DFT results

Task: estimate the RPBE//rev-vdW-DF2 result for the surface reaction CCO(ads) → CO(ads) + C(ads) on oxygen-covered Mo(321) (18.9 O atoms/nm²) (1.11 nm² surface supercell) (remark: the surface itself rearranges; the layer rearranges into a lower form than its reference; an adsorbed state may be short-lived; the layer has a lower arrangement that the search missed; counts from the reactant's rearranged layer; may include a further rebuilding of the surface).
Answer: activation energy (E_a) relative to the adsorbed reactant state 1.91 eV